Relaxed structures from a DFT study of these cases:
- C on O's site with added H near the interface of amorphous Al2O3 on amorphous InGa3Zn2O8
- C on O's site near the interface of amorphous Al2O3 on amorphous InGa3Zn2O8

They can include metastable forms and reference structures, such as a clean host or a free molecule. Learned potentials proposed many of the starting structures, and made any amorphous part.

A periodic cell (Al52CGa30HIn10O157Zn20, charge +3), relaxed in r2SCAN:
271
Lattice="11 0 0 0 11 0 0 0 25.3497" pbc="T T T"
Ga 8.322 3.872 0.231
O 7.799 9.374 0.21
O 0.274 9.904 0.259
In 2.52 3.894 0.397
Zn 7.309 0.288 0.616
Zn 3.612 0.682 0.695
O 5.59 7.164 0.672
Ga 9.549 9.129 0.866
Ga 5.528 5.223 1
Ga 3.457 7.325 0.998
O 3.668 5.452 1.149
O 8.908 5.46 1.089
O 5.791 3.205 1.215
In 10.95 6.204 1.194
O 1.519 7.722 1.176
O 9.033 2.817 1.583
Zn 10.972 2.894 1.636
O 0.377 1.009 1.723
O 2.996 2.299 1.688
O 3.291 10.141 1.801
Zn 1.454 9.671 1.852
O 8.948 10.539 2.126
O 9.815 7.803 2.246
O 6.227 0.397 2.268
O 0.741 4.505 2.317
Ga 6.008 2.16 2.674
Zn 8.239 6.422 2.668
O 3.926 7.786 2.81
O 5.956 5.516 2.858
Ga 10.259 0.419 3.062
Zn 8.743 3.703 3.211
O 7.218 7.975 3.165
In 7.278 10.001 3.449
Ga 2.798 2.035 3.463
Ga 5.586 7.28 3.473
O 0.348 9.858 3.53
Ga 3.87 9.897 3.505
O 4.604 2.626 3.925
O 7.271 2.593 3.944
O 0.866 6.748 3.9
Ga 10.632 8.113 3.869
Zn 4.722 4.667 4.029
Ga 1.172 4.838 4.071
O 8.722 5.279 4.223
O 2.95 0.413 4.257
O 9.976 1.841 4.252
Zn 2.713 7.153 4.323
O 5.428 9.679 4.466
O 1.691 2.959 4.577
O 3.013 5.234 4.765
O 2.947 8.918 5.025
Zn 1.539 10.309 4.991
O 8.547 10.722 4.973
Ga 8.249 1.565 5.146
O 5.126 7.103 5.316
O 9.965 8.139 5.543
Ga 5.34 2.492 5.648
Zn 10.803 2.806 5.787
O 5.787 4.284 5.807
O 0.419 4.716 5.818
Ga 4.577 8.791 6.002
O 6.547 1.191 6.059
In 7.821 4.961 6.073
Zn 10.734 6.481 6.436
O 8.736 2.878 6.464
In 2.359 4.028 6.531
In 9.005 9.578 6.689
Zn 4.785 5.862 6.79
O 0.992 10.616 6.758
O 3.902 2.381 6.882
O 4.366 10.459 7.029
Zn 2.445 0.852 7.135
O 1.34 7.335 7.147
O 6.988 9.253 7.224
O 9.161 5.845 7.328
Ga 6.165 10.886 7.307
O 1.134 2.439 7.378
Ga 0.928 9.023 7.659
O 6.439 5.897 7.839
O 4.322 8.003 7.827
O 3.288 5.226 8.006
O 9.082 0.26 8.082
O 10.191 8.841 8.314
In 8.2 2.153 8.395
Zn 2.605 7.057 8.582
O 6.18 1.213 8.672
Ga 4.502 2.02 8.671
In 6.282 7.868 8.805
Ga 3.922 9.765 8.775
Zn 9.23 5.061 9.021
O 2.145 9.291 9.044
O 3.236 0.758 9.068
Ga 0.643 2.627 9.129
Ga 6.106 4.852 9.325
O 9.935 3.184 9.355
O 4.782 3.537 9.583
O 7.609 3.889 9.553
O 5.536 9.7 9.673
Ga 9.665 7.935 9.826
Ga 9.655 10.959 9.833
O 1.735 3.863 9.994
Ga 3.419 4.752 10.016
O 7.917 7.423 9.952
O 0.357 0.945 10.09
O 4.992 6.145 10.11
O 10.235 6.231 10.232
Zn 2 10.848 10.372
O 8.248 1.073 10.478
Zn 6.308 0.27 10.587
O 2.189 6.758 10.551
O 9.984 9.468 10.877
In 0.745 5.273 11.22
In 8.761 2.928 11.371
O 3.043 9.774 11.503
Zn 8.047 6.573 11.764
O 3.643 4.806 11.936
Ga 2.266 8.174 11.883
Ga 0.421 1.469 12.019
Ga 4.662 6.399 11.972
O 5.314 0.909 12.084
O 10.747 3.251 12.121
O 8.275 4.731 12.21
O 6.263 7.055 12.426
H 2.951 2.046 12.669
O 10.13 0.43 12.778
O 8.596 8.119 12.938
O 0.663 8.28 12.918
Ga 9.991 9.41 12.861
O 3.59 7.486 12.982
Zn 4.215 10.38 13.041
C 2.061 1.543 13.075
O 0.613 5.495 13.243
Ga 6.201 1.842 13.368
O 8.072 2.15 13.453
O 2.39 0.355 13.65
O 6.035 3.678 13.564
Zn 4.16 4.124 13.642
Ga 6.865 8.311 13.647
Al 7.837 4.13 13.823
O 6.29 10.049 13.82
Al 0.125 3.901 13.893
O 1.378 2.468 13.962
Al 0.717 6.998 14.193
Ga 9.392 0.824 14.608
O 9.5 4.016 14.632
O 9.686 9.95 14.647
O 3.526 9.382 14.748
O 7.514 5.62 14.801
Al 3.8 7.609 14.918
O 4.254 5.736 14.962
O 5.465 1.388 15.078
O 5.857 7.624 15.141
O 2.127 6.808 15.181
O 10.406 7.186 15.321
Al 2.257 10.469 15.271
O 3.337 3.423 15.37
Al 6.31 10.844 15.398
O 0.917 4.22 15.597
Al 5.9 5.8 15.627
Al 2.59 5.122 15.719
Al 8.851 6.416 15.724
O 10.513 1.894 15.807
Al 1.516 2.487 15.799
O 7.934 0.407 15.865
Al 10.078 8.893 16.017
O 0.838 9.587 15.988
O 2.357 1.003 16.096
Al 4.793 2.708 16.137
O 8.368 8.117 16.139
Al 9.714 3.471 16.39
O 5.839 4.12 16.436
O 5.755 9.736 16.624
Al 6.717 8.184 16.747
O 8.079 2.832 16.997
O 9.003 5.131 16.959
O 4.001 7.67 16.989
O 6.689 6.337 17.228
Al 7.313 4.405 17.39
Al 7.987 1.155 17.483
O 2.6 5.239 17.487
O 2.957 10.204 17.474
Al 4.365 9.274 17.592
O 4.406 1.971 17.661
O 1.613 2.595 17.734
Al 1.24 9.604 17.726
Al 2.772 1.049 17.897
O 10.289 9.097 18.041
O 10.398 3.451 18.144
Al 2.856 6.88 18.079
Al 1.277 4.316 18.343
O 1.482 7.954 18.268
O 6.604 0.545 18.379
O 9.468 0.795 18.395
O 1.007 0.201 18.539
Al 0.012 1.789 18.499
O 0.215 5.722 18.541
O 6.923 8.49 18.507
Al 9.553 5.041 18.914
Al 7.33 6.777 18.962
Al 10.83 7.419 18.958
O 7.577 4.744 19.111
O 9.081 6.843 19.078
Al 5.236 1.522 19.206
Al 9.595 10.258 19.297
O 4.693 9.32 19.388
Al 6.507 9.963 19.544
O 3.454 0.914 19.632
O 3.557 6.732 19.689
O 1.98 4.237 20.045
O 6.05 6.392 20.139
O 0.567 1.892 20.208
O 6.081 2.807 20.184
O 8.134 10.199 20.231
Al 1.115 0.148 20.439
Al 6.233 4.617 20.538
Al 4.957 7.767 20.529
O 5.681 0.352 20.611
O 9.899 4.694 20.64
O 2.225 9.736 20.566
O 0.257 7.467 20.681
O 10.591 10.28 20.721
Al 3.896 10.487 20.683
Al 3.049 5.468 20.804
Al 1.405 3.011 21.218
O 6.325 8.798 21.213
O 4.46 4.546 21.365
Al 0.152 5.798 21.537
Al 1.805 8.154 21.5
Al 6.682 1.667 21.551
O 3.721 8.212 21.798
O 8.36 2.344 21.936
O 1.921 6.26 21.902
Al 7.712 9.64 21.87
O 7.278 4.846 22.031
Al 8.952 4.191 22.069
O 1.092 0.412 22.244
O 2.771 2.425 22.23
O 0.533 3.987 22.367
O 3.973 10.917 22.504
Al 4.221 3.346 22.646
Al 10.716 10.193 22.555
O 9.175 9.061 22.698
O 7.101 0.118 22.759
O 9.872 5.954 22.798
O 5.697 2.4 22.86
Al 2.551 0.817 23.041
O 0.91 8.837 23.008
O 5.083 6.394 23.328
Al 6.64 5.74 23.425
Al 4.261 7.891 23.433
Al 9.328 7.452 23.507
Al 5.45 10.808 23.508
Al 8.759 1.707 23.555
O 10.074 0.54 23.881
O 9.345 3.579 23.901
Al 0.111 3.983 24.038
O 7.642 7.114 23.968
O 5.489 9.105 24.016
O 4.1 3.445 24.414
O 2.967 8.021 24.621
O 2.184 0.539 24.706
Al 5.763 2.599 24.763
O 6.679 4.574 24.814
Al 1.131 8.394 24.754
O 7.578 1.958 24.875
O 10.332 7.717 24.949
O 5.253 0.808 24.966
O 0.959 5.187 24.98
Al 6.633 8.17 25.014
O 0.629 2.619 25.051
Al 0.471 0.758 25.214

A periodic cell (Al52CGa30HIn10O157Zn20, charge +2, net moment 1 μB), relaxed in r2SCAN:
271
Lattice="11 0 0 0 11 0 0 0 25.3497" pbc="T T T"
Ga 8.332 3.854 0.202
O 7.786 9.363 0.225
O 0.246 9.891 0.267
In 2.503 3.893 0.41
Zn 7.365 0.296 0.693
Zn 3.576 0.662 0.686
O 5.588 7.163 0.74
Ga 9.53 9.111 0.881
Ga 5.514 5.227 1.038
O 8.874 5.441 1.127
Ga 3.417 7.321 1.054
O 5.747 3.198 1.247
O 3.649 5.447 1.185
In 10.908 6.183 1.194
O 1.476 7.708 1.212
O 9.002 2.797 1.581
Zn 10.948 2.879 1.642
O 0.337 0.987 1.728
O 2.965 2.286 1.692
O 3.267 10.111 1.793
Zn 1.42 9.688 1.862
O 8.911 10.54 2.129
O 6.202 0.387 2.279
O 0.7 4.502 2.343
O 9.787 7.796 2.269
Ga 5.976 2.145 2.697
Zn 8.201 6.42 2.684
O 5.916 5.524 2.915
O 3.887 7.783 2.869
Ga 10.219 0.414 3.083
Zn 8.72 3.681 3.211
O 7.195 7.959 3.255
Ga 2.776 2.025 3.47
O 0.322 9.859 3.544
Ga 3.824 9.862 3.512
In 7.235 9.994 3.483
Ga 5.548 7.286 3.556
Ga 10.618 8.114 3.881
O 4.583 2.595 3.967
O 7.243 2.571 3.969
Zn 4.695 4.622 4.047
O 0.856 6.753 3.972
Ga 1.153 4.839 4.091
O 2.909 0.392 4.23
O 8.714 5.263 4.219
O 9.953 1.852 4.261
Zn 2.701 7.158 4.434
O 5.38 9.678 4.475
O 1.673 2.959 4.578
O 3.003 5.223 4.795
O 8.571 10.725 4.936
Zn 1.505 10.327 5.016
O 2.918 8.938 5.092
Ga 8.222 1.552 5.178
O 5.057 7.153 5.405
O 9.953 8.158 5.559
Ga 5.357 2.449 5.69
Zn 10.826 2.78 5.791
O 5.793 4.262 5.822
O 0.413 4.713 5.847
O 6.541 1.126 6.113
In 7.825 4.957 6.064
Ga 4.556 8.877 6.082
Zn 10.731 6.493 6.423
O 8.73 2.903 6.451
In 2.356 4.008 6.554
In 8.95 9.587 6.673
Zn 4.788 5.814 6.784
O 0.968 10.661 6.775
O 3.911 2.405 6.921
O 6.921 9.222 7.106
O 4.317 10.493 7.133
Zn 2.495 0.797 7.221
O 1.289 7.391 7.191
O 9.128 5.91 7.312
O 1.156 2.43 7.385
Ga 6.136 10.872 7.503
Ga 0.886 9.085 7.699
O 6.422 5.903 7.855
O 3.29 5.259 7.998
O 4.287 8.083 7.989
O 8.967 0.273 8.062
O 10.14 8.938 8.349
In 8.228 2.231 8.389
Zn 2.609 7.084 8.541
O 6.209 1.392 8.683
Ga 4.49 2.09 8.721
In 6.312 7.889 8.741
Zn 9.232 5.14 9.006
Ga 3.909 9.773 9.029
Ga 0.653 2.628 9.145
O 2.032 9.39 9.114
O 3.276 0.794 9.163
O 9.96 3.285 9.302
Ga 6.106 4.883 9.364
O 5.767 9.908 9.45
O 4.756 3.608 9.639
O 7.629 3.955 9.586
Ga 9.742 0.021 9.767
Ga 9.651 8.019 9.861
O 0.343 0.987 10.007
O 1.755 3.897 9.979
Ga 3.399 4.849 10.039
O 7.905 7.492 9.96
O 5.018 6.194 10.156
O 10.218 6.308 10.258
Zn 1.955 10.908 10.437
Zn 6.505 0.401 10.502
O 8.354 1.144 10.468
O 2.211 6.721 10.528
O 9.983 9.55 10.908
O 3.507 9.526 11.126
In 0.701 5.255 11.205
In 8.86 2.977 11.35
Zn 8.107 6.59 11.736
Ga 2.381 8.173 11.777
O 5.474 0.937 12.006
H 3.235 1.32 11.99
O 3.638 4.879 11.979
Ga 4.734 6.405 12.018
O 10.81 3.348 12.057
O 8.336 4.766 12.225
C 2.353 0.76 12.322
Ga 0.621 1.656 12.454
O 6.335 7.05 12.461
Zn 4.599 10.236 12.671
O 10.248 0.517 12.909
O 8.677 8.127 12.938
O 0.812 8.397 12.9
Ga 10.031 9.486 12.854
O 3.679 7.597 13.002
O 0.566 5.6 13.227
Ga 6.244 1.918 13.325
O 2.656 10.915 13.346
O 8.097 2.224 13.432
O 6.022 3.732 13.538
Zn 4.109 4.092 13.634
Ga 6.971 8.245 13.716
Al 7.851 4.153 13.813
O 6.292 9.987 13.769
O 1.142 2.588 13.966
Al 0.117 4.044 13.961
Al 0.738 7.082 14.17
Ga 9.459 0.842 14.667
O 9.496 4.057 14.68
O 9.671 9.945 14.658
O 7.513 5.63 14.806
Al 3.815 7.5 14.877
O 5.493 1.4 15.012
O 4.266 5.693 14.951
O 2.143 6.787 15.137
O 5.851 7.607 15.146
O 3.548 9.3 15.115
Al 2.181 10.422 15.076
O 3.307 3.401 15.349
O 10.417 7.201 15.309
Al 6.371 10.873 15.318
Al 5.904 5.784 15.647
Al 1.482 2.471 15.726
O 0.906 4.284 15.693
Al 8.871 6.395 15.722
O 7.956 0.452 15.84
Al 2.576 5.116 15.757
O 2.32 0.93 15.932
O 10.498 1.884 15.918
O 0.846 9.562 15.936
Al 10.059 8.881 16.026
Al 4.792 2.701 16.099
O 8.337 8.098 16.097
Al 9.72 3.491 16.436
O 5.84 4.106 16.44
O 5.831 9.768 16.551
Al 6.7 8.172 16.787
Al 4.174 9.316 16.82
O 8.079 2.852 17.032
O 9.005 5.143 16.987
O 4.063 7.588 16.968
O 6.686 6.326 17.246
Al 7.304 4.422 17.424
Al 7.98 1.17 17.485
O 2.635 5.256 17.517
O 4.386 1.93 17.596
O 2.979 10.215 17.594
O 1.627 2.555 17.672
Al 1.259 9.606 17.697
Al 2.763 1.027 17.862
O 10.281 9.093 17.997
Al 2.914 6.91 18.118
O 10.415 3.447 18.168
O 1.489 7.944 18.208
Al 1.289 4.302 18.324
O 6.582 0.568 18.35
O 9.441 0.774 18.404
O 0.986 0.189 18.507
Al 0.004 1.766 18.463
O 6.964 8.508 18.509
O 0.22 5.706 18.552
Al 9.555 5.045 18.948
Al 10.857 7.408 18.942
Al 7.339 6.799 18.993
O 7.58 4.774 19.137
O 9.097 6.855 19.088
Al 5.205 1.534 19.181
Al 9.55 10.225 19.289
Al 6.449 9.997 19.475
O 3.462 0.942 19.62
O 4.745 9.328 19.555
O 3.532 6.746 19.74
O 1.978 4.212 20.037
O 6.027 2.876 20.126
O 6.031 6.426 20.139
O 0.567 1.874 20.178
O 8.08 10.15 20.218
Al 1.085 0.131 20.427
O 5.735 0.424 20.626
Al 6.203 4.671 20.554
Al 4.952 7.822 20.589
O 2.206 9.736 20.572
Al 3.881 10.484 20.646
O 9.873 4.679 20.666
O 0.283 7.472 20.659
O 10.557 10.267 20.706
Al 3.02 5.464 20.819
Al 1.379 2.996 21.215
O 4.44 4.568 21.399
O 6.326 8.706 21.429
Al 6.629 1.775 21.484
Al 0.128 5.803 21.538
Al 1.812 8.14 21.516
O 1.884 6.226 21.923
O 3.672 8.165 21.866
Al 7.709 9.606 21.871
O 8.312 2.326 21.956
O 7.252 4.847 22.049
Al 8.933 4.176 22.122
O 1.067 0.401 22.234
O 2.751 2.414 22.232
O 0.503 3.958 22.373
Al 10.709 10.163 22.549
O 3.978 10.911 22.483
Al 4.189 3.349 22.661
O 9.177 9.046 22.695
O 7.174 0.107 22.844
O 9.861 6.007 22.768
O 5.677 2.413 22.853
Al 2.538 0.793 23.028
O 0.904 8.822 23.023
O 5.066 6.381 23.428
Al 8.52 1.379 23.471
Al 6.626 5.729 23.462
Al 9.302 7.454 23.523
Al 4.242 7.88 23.486
Al 5.44 10.795 23.519
O 10.018 0.472 23.857
O 9.311 3.714 23.921
Al 0.077 3.954 24.045
O 7.63 7.096 24.018
O 5.442 9.113 24.093
O 4.074 3.442 24.426
O 2.145 0.52 24.693
O 2.941 8.005 24.671
Al 5.738 2.602 24.785
O 6.65 4.546 24.843
Al 1.111 8.379 24.774
O 5.202 0.825 24.95
O 7.556 1.923 24.879
O 0.938 5.155 24.995
O 10.312 7.703 24.967
Al 6.607 8.16 25.045
O 0.578 2.589 25.057
Al 0.425 0.743 25.202

A periodic cell (Al52CGa30HIn10O157Zn20, charge +4, net moment 1 μB), relaxed in r2SCAN:
271
Lattice="11 0 0 0 11 0 0 0 25.3497" pbc="T T T"
Ga 8.309 3.872 0.206
O 7.791 9.378 0.217
O 0.274 9.9 0.265
In 2.514 3.895 0.379
Zn 7.271 0.282 0.612
O 5.566 7.155 0.628
Zn 3.595 0.699 0.704
Ga 9.545 9.138 0.874
Ga 5.528 5.223 0.988
Ga 3.459 7.315 0.99
O 8.887 5.46 1.091
O 5.785 3.218 1.194
O 3.665 5.443 1.152
In 10.942 6.203 1.203
O 1.521 7.715 1.181
O 9.05 2.831 1.551
Zn 10.988 2.897 1.63
O 0.391 1.014 1.707
O 2.978 2.315 1.69
O 3.298 10.168 1.829
Zn 1.472 9.658 1.85
O 8.96 10.54 2.142
O 6.237 0.422 2.292
O 0.712 4.516 2.346
O 9.822 7.814 2.257
Zn 8.233 6.477 2.645
Ga 6.039 2.196 2.661
O 5.973 5.539 2.838
O 3.935 7.791 2.797
Ga 10.292 0.418 3.046
Zn 8.759 3.82 3.121
O 7.203 8.018 3.128
Ga 2.814 2.064 3.47
Ga 5.591 7.298 3.464
O 0.372 9.863 3.531
Ga 3.895 9.951 3.526
In 7.298 10.03 3.472
O 4.622 2.682 3.893
O 7.331 2.68 3.876
O 0.863 6.76 3.928
Ga 10.635 8.128 3.883
Zn 4.709 4.716 3.992
Ga 1.173 4.854 4.092
O 10.045 1.827 4.244
O 8.768 5.352 4.2
O 2.978 0.455 4.292
Zn 2.712 7.173 4.284
O 5.446 9.706 4.499
O 1.716 2.982 4.603
O 3.022 5.262 4.772
O 2.953 8.934 5.008
Zn 1.549 10.334 4.991
O 8.549 10.761 5.01
Ga 8.299 1.628 5.059
O 5.154 7.12 5.314
Ga 5.353 2.574 5.609
O 10.013 8.19 5.576
Zn 10.87 2.794 5.786
O 5.839 4.344 5.779
O 6.555 1.252 5.901
O 0.442 4.733 5.852
In 7.886 4.997 6.044
Ga 4.552 8.777 5.995
O 8.779 2.912 6.408
Zn 10.793 6.526 6.456
In 2.375 4.063 6.561
In 9.133 9.669 6.728
Zn 4.845 5.864 6.78
O 1.066 10.633 6.777
O 3.961 2.42 6.875
O 4.417 10.464 7.001
Zn 2.498 0.89 7.143
Ga 6.21 10.914 7.069
O 1.403 7.368 7.182
O 9.203 5.885 7.328
O 7.115 9.351 7.298
O 1.195 2.448 7.422
Ga 1.026 9.061 7.71
O 6.496 5.915 7.848
O 4.391 8.04 7.84
O 3.348 5.263 8.007
O 9.327 0.34 8.106
In 8.329 2.169 8.328
O 10.291 8.901 8.373
O 6.306 1.189 8.537
Ga 4.628 2.022 8.62
Zn 2.67 7.099 8.616
In 6.356 7.881 8.772
Ga 4.009 9.819 8.769
Zn 9.321 5.066 8.997
O 3.382 0.756 9.06
O 2.246 9.334 9.09
Ga 0.718 2.599 9.2
O 9.998 3.186 9.323
Ga 6.171 4.856 9.326
O 7.667 3.867 9.518
O 4.849 3.53 9.575
O 5.562 9.655 9.787
Ga 9.895 0.011 9.868
Ga 9.744 7.981 9.861
O 1.793 3.896 9.977
Ga 3.466 4.78 9.971
O 7.97 7.573 9.975
O 5.038 6.128 10.119
Zn 6.751 0.022 10.196
O 0.489 1.01 10.268
O 10.238 6.249 10.265
O 8.355 1.001 10.478
Zn 2.171 10.917 10.471
O 2.167 6.777 10.558
O 10.096 9.504 10.939
In 0.762 5.255 11.234
In 8.799 2.963 11.316
H 3.897 2.658 11.41
O 3.078 9.689 11.611
Zn 8.104 6.624 11.732
O 3.612 4.859 11.905
Ga 2.268 8.107 11.915
O 2.516 1.263 12.034
O 10.771 3.34 12.038
Ga 4.711 6.368 11.995
C 3.682 1.891 12.148
O 8.27 4.784 12.169
O 4.774 1.068 12.392
Ga 0.667 1.686 12.398
O 6.3 7.083 12.39
O 8.619 8.169 12.945
Ga 10.076 9.406 12.888
O 10.403 0.463 12.995
O 3.636 7.46 13.016
O 0.691 8.279 12.986
Zn 4.295 10.064 13.062
O 7.888 2.249 13.174
O 0.564 5.537 13.267
Ga 6.097 1.979 13.427
O 5.907 3.799 13.621
Zn 3.929 3.967 13.571
Ga 6.887 8.297 13.636
Al 7.787 4.146 13.746
O 6.231 10.055 13.759
O 1.14 2.559 13.937
Al 0.054 3.977 13.937
Al 0.683 6.998 14.248
O 9.421 3.867 14.626
O 3.433 9.361 14.715
O 9.755 9.836 14.709
Ga 9.651 0.67 14.802
O 7.51 5.611 14.778
Al 3.784 7.543 14.918
O 4.198 5.696 15
O 5.502 1.404 15.118
O 5.829 7.598 15.103
O 2.099 6.812 15.221
O 3.249 3.385 15.388
O 10.37 7.116 15.387
Al 6.341 10.849 15.367
Al 5.872 5.727 15.578
Al 1.487 2.462 15.702
O 0.84 4.248 15.685
Al 2.316 10.233 15.68
O 7.984 0.381 15.83
Al 2.543 5.111 15.751
Al 8.789 6.388 15.771
O 2.331 0.932 15.91
O 10.556 1.82 15.99
Al 4.744 2.705 16.142
Al 10.06 8.791 16.105
O 0.805 9.46 16.149
O 8.332 8.101 16.168
Al 9.701 3.44 16.411
O 5.811 4.083 16.447
O 5.724 9.724 16.56
Al 6.662 8.143 16.724
O 8.065 2.782 17.019
O 8.97 5.078 16.96
O 3.987 7.674 17
O 6.671 6.303 17.191
Al 7.287 4.349 17.393
O 2.937 10.157 17.429
Al 7.965 1.107 17.486
O 2.592 5.215 17.514
O 4.365 1.919 17.64
Al 4.398 9.255 17.629
O 1.61 2.538 17.678
Al 2.734 1.055 17.882
Al 1.163 9.519 17.902
Al 2.868 6.846 18.105
O 10.267 9.036 18.136
O 10.387 3.42 18.162
Al 1.24 4.277 18.316
O 6.57 0.49 18.36
O 9.441 0.732 18.398
Al 10.986 1.746 18.441
O 1.478 7.882 18.363
O 1.007 0.179 18.525
O 6.84 8.458 18.487
O 0.174 5.681 18.555
Al 9.518 4.994 18.933
Al 7.287 6.741 18.944
Al 10.787 7.351 19.014
O 7.545 4.705 19.106
O 9.034 6.802 19.072
Al 5.206 1.477 19.201
Al 9.548 10.229 19.343
O 4.65 9.298 19.403
O 3.431 0.859 19.605
Al 6.47 9.922 19.573
O 3.568 6.699 19.709
O 1.96 4.205 20.021
O 6.035 6.36 20.138
O 0.547 1.876 20.171
O 6.056 2.767 20.167
O 8.092 10.159 20.252
Al 1.08 0.153 20.452
Al 6.206 4.582 20.533
O 2.162 9.714 20.528
O 5.654 0.319 20.608
Al 4.937 7.72 20.564
O 9.865 4.67 20.66
O 0.192 7.441 20.73
O 10.56 10.284 20.742
Al 3.852 10.441 20.699
Al 3.026 5.427 20.795
Al 1.379 2.991 21.199
O 6.299 8.764 21.216
O 4.441 4.509 21.349
Al 6.662 1.633 21.544
Al 1.765 8.135 21.507
Al 0.131 5.763 21.566
O 3.685 8.254 21.79
O 8.335 2.314 21.932
O 1.91 6.248 21.885
Al 7.681 9.605 21.898
O 7.249 4.82 22.025
Al 8.912 4.154 22.073
O 1.073 0.407 22.247
O 2.75 2.406 22.209
O 0.541 3.982 22.362
O 3.944 10.908 22.504
Al 4.202 3.315 22.63
Al 10.692 10.185 22.575
O 9.158 9.044 22.71
O 7.077 0.097 22.759
O 9.865 5.924 22.836
O 5.671 2.362 22.85
Al 2.53 0.815 23.045
O 0.894 8.832 23.015
O 5.07 6.421 23.237
Al 6.617 5.749 23.4
Al 4.244 7.909 23.423
Al 9.32 7.436 23.52
Al 5.424 10.817 23.51
Al 8.743 1.688 23.556
O 10.06 0.525 23.885
O 9.333 3.555 23.885
Al 0.095 3.985 24.031
O 7.623 7.118 23.957
O 5.477 9.112 24.011
O 4.088 3.439 24.395
O 2.956 8.016 24.617
O 2.178 0.533 24.709
Al 5.75 2.597 24.753
O 6.665 4.581 24.788
Al 1.121 8.389 24.761
O 7.559 1.953 24.868
O 5.24 0.806 24.977
O 0.627 2.618 25.033
O 0.943 5.183 24.986
O 10.321 7.714 24.962
Al 6.624 8.179 25.007
Al 0.466 0.757 25.213
